Simulation summary

With r2SCAN meta-GGA, we obtain for As$_{2}$In$_{5}$PSb$_{2}$ [C2/m] ([001], [010] shear strain component = +6.75%) a near-Fermi-level density of states (DOS, window half-width ≈ 0.2 eV) of 0.453 states/eV per atom, an energy relative to the unstrained structure of 10.13 meV atom⁻¹ and a shear stress of 1.884 GPa.
Calculations on AlB2-type calcium disilicide [P6/mmm] (external pressure of 10 GPa) with HISS yield a near-Fermi-level density of states (DOS, window half-width ≈ 0.2 eV) of 0.376 states/eV per atom and an average v$_{F}$ of 6.721 10⁵ m/s.
Calculations on Cd3Hg3Se2Te4 [C222] with r2SCAN+D3(BJ)-ATM yield a calculated band gap E$_{g}$ of 0.23 eV.
Calculations on In3GaSbAs3 [Amm2] (+3.6% biaxial strain in the (100) plane) with r2SCAN meta-GGA yield an energy relative to the unstrained structure of 24.31 meV atom⁻¹ and a mean in-plane stress (negative in compression) of 3.693 GPa.
With PBEsol+DMFT, we obtain for TiHfCAs [P-6m2] a largest long-lived d-shell local moment in the paramagnetic state of 0.113 Bohr magnetons, a maximum instantaneous local moment of a d shell of 1.548 Bohr magnetons and a mass enhancement factor of 1.069.
With GAM, we obtain for STe$_{3}$Zn$_{4}$ [R3m] (remark: doubtful: it includes the strain energy of another functional's geometry) a ΔE$_{f}$ of -0.33 eV/atom.
With DFT (PBEsol), we obtain for Au$_{2}$CuInPd [P3m1] (remark: without LO-TO splitting) a top zone-centre optical mode of 211 cm⁻¹.
Calculations on In$_{4}$S$_{4}$SeTe [Imm2] with r2SCAN meta-GGA yield an average ε$_{∞}$ of 4.965 and a static refractive index n(0) averaged over directions of 2.228.
With DFT (PBEsol), we obtain for Bi$_{3}$LaO$_{12}$Sc$_{4}$ [P1] a m$_{e}$* of 0.63 mₑ.
With SevenNet-l3i5+D3(BJ) (machine-learned potential), we obtain for BiOS$_{2}$Sb [P4/nmm] (biaxially strained by -1.5% in the (001) plane) an energy relative to the unstrained structure of 5.163 meV atom⁻¹ and a mean in-plane stress (negative in compression) of -2.746 GPa.
Calculations on KNaCdSnS4 [I-4] with DFT (PBEsol) yield a harmonic mean of the directional hole effective masses of 0.836 mₑ, a Hill shear modulus of 9.94 GPa, a Young's modulus (Voigt–Reuss–Hill average) of 26.49 GPa, an elastic stiffness constant C$_{11}$ of 64.53 GPa and an elastic stiffness constant C$_{12}$ of 27.04 GPa.
With Stillinger-Weber (force field), we obtain for CdHgZn4S6 [P3m1] a lowest ω$_{opt}$(Γ) (< 0 if imaginary) of 36.10 cm⁻¹.